DFT results

With r2SCAN meta-GGA, we obtain for Cr in the Ag matrix a SFE change per unit solute content of 0.301 mJ/m² per at.%, a stacking-fault energy γSF of the unalloyed metal of 18.212 mJ/m² and a volume increase per atom of solute in solid solution of -0.605 Å3.
Calculations on S in the Ru matrix with r2SCAN meta-GGA yield a SFE change per unit solute content of -48.655 mJ/m² per at.%, a stacking-fault energy γSF of the unalloyed metal of 702.062 mJ/m² and a volume increase per atom of solute in solid solution of 1.286 Å3.
With r2SCAN meta-GGA, we obtain for Se in the Au matrix a SFE change per unit solute content of -6.453 mJ/m² per at.%, a stacking-fault energy γSF of the unalloyed metal of 32.428 mJ/m² and a volume increase per atom of solute in solid solution of 5.258 Å3.
With r2SCAN meta-GGA, we obtain for Zn in the Ag matrix a SFE change per unit solute content of -0.376 mJ/m² per at.%, a stacking-fault energy γSF of the unalloyed metal of 18.212 mJ/m² and a volume increase per atom of solute in solid solution of -3.119 Å3.
Calculations on Cu in the Au matrix with r2SCAN meta-GGA yield a SFE change per unit solute content of 1.698 mJ/m² per at.%, a stacking-fault energy γSF of the unalloyed metal of 32.428 mJ/m² and a volume increase per atom of solute in solid solution of -5.106 Å3.
Calculations on Ag in Cu with r2SCAN meta-GGA yield a SFE change per unit solute content of -1.001 mJ/m² per at.%, a stacking-fault energy γSF of the unalloyed metal of 51.074 mJ/m² and a volume increase per atom of solute in solid solution of 6.206 Å3.
Calculations on Cd in the Au matrix with r2SCAN meta-GGA yield a SFE change per unit solute content of -2.117 mJ/m² per at.%, a stacking-fault energy γSF of the unalloyed metal of 32.428 mJ/m² and a volume increase per atom of solute in solid solution of 1.862 Å3.
With r2SCAN meta-GGA, we obtain for Hf in the Au matrix a SFE change per unit solute content of 0.879 mJ/m² per at.%, a stacking-fault energy γSF of the unalloyed metal of 32.428 mJ/m² and a volume increase per atom of solute in solid solution of 2.738 Å3.
Calculations on In in Ru with r2SCAN meta-GGA yield a SFE change per unit solute content of -44.709 mJ/m² per at.%, a stacking-fault energy γSF of the unalloyed metal of 702.062 mJ/m² and a volume increase per atom of solute in solid solution of 5.855 Å3.
With r2SCAN meta-GGA, we obtain for Ge in the Ag matrix a SFE change per unit solute content of -1.014 mJ/m² per at.%, a stacking-fault energy γSF of the unalloyed metal of 18.212 mJ/m² and a volume increase per atom of solute in solid solution of 0.090 Å3.
Calculations on Ni in the Au matrix with r2SCAN meta-GGA yield a SFE change per unit solute content of 4.564 mJ/m² per at.%, a stacking-fault energy γSF of the unalloyed metal of 32.428 mJ/m² and a volume increase per atom of solute in solid solution of -6.480 Å3.
With r2SCAN meta-GGA, we obtain for As in Cu a SFE change per unit solute content of -7.834 mJ/m² per at.%, a stacking-fault energy γSF of the unalloyed metal of 51.074 mJ/m² and a volume increase per atom of solute in solid solution of 5.120 Å3.